First-principles data

an O vacancy with added F near the interface of amorphous Al2O3 on β-Ga2O3(-201), 1.0 Å into the amorphous Al2O3 from interface 2 by HISS (remark: one site in one model; not checked against measurements) => dissociation energy for release of a free F atom, defect charge q = +1 in both initial and final states 7.81 eV
O dangling bond (backed by one Si) with added F near the interface of SiO2 on Si0.75Ge0.25(001) strained to Si, at a depth of 5.4 Å in amorphous SiO2 from interface 1 by hybrid DFT (HSE06) (remark: one site in one model; has a partly filled orbital; the site was built around H, so may be tight; a lower structure may be missing; not checked against measurements) => dissociation energy for release of a free F atom, defect charge q = 0 in both initial and final states 1.95 eV